Calculated properties

When NaAlSnTe2Se2 (C2) is calculated with MS1, the formation energy is -0.65 eV atom⁻¹.
When CaYAuAg (No. 216) is calculated with TPSS, the formation energy is -0.52 eV atom⁻¹.
When Ga$_6$P$_3$SbAs$_2$ (No. 8) is calculated with DFT (r2SCAN), the formation energy is -0.41 eV atom⁻¹.
We ran DFT (r2SCAN) on RuPt2Au (P4/mmm) and found that its formation energy is 0.04 eV atom⁻¹.
We ran mBEEF on CuInSn (No. 186) (remark: doubtful: it includes the strain energy of another functional's geometry) and found that its formation energy is 0.02 eV atom⁻¹.
We ran DFT (LDA) on BaMgInSn2 (I-4m2) and found that its formation energy is -0.51 eV atom⁻¹.
We ran GAM on Al5N2P3 (R3m) and found that its formation energy is 0.06 eV atom⁻¹.
When Cd$_3$Hg$_3$Se$_2$Te$_4$ (No. 8) is calculated with PET-OMAD-S (machine-learned potential), the formation energy is -0.30 eV atom⁻¹.
When ordered BaAgI$_{0.5}$Br$_{2.5}$ (No. 8) is calculated with DFT (PBEsol), the formation energy is -1.52 eV atom⁻¹.
When TaMo$_4$CN$_4$ (No. 156) is calculated with hybrid DFT (HSE06) (remark: doubtful: it includes the strain energy of another functional's geometry), the formation energy is -0.47 eV atom⁻¹.
We ran DFT (PBEsol) on Hf2Ti2O (P-3m1) and found that its formation energy is -0.97 eV atom⁻¹.
We ran DFT (PBEsol) on LaAuN (No. 129) and found that its formation energy is -0.93 eV atom⁻¹.